monoclinic Tl6Br5F in No. 12
functional: r2SCAN+rVV10
mean atomic volume: 32 A^3/atom

Fe5Al4 in I4/mmm
functional: DFT (r2SCAN)
mean atomic volume: 13 A^3/atom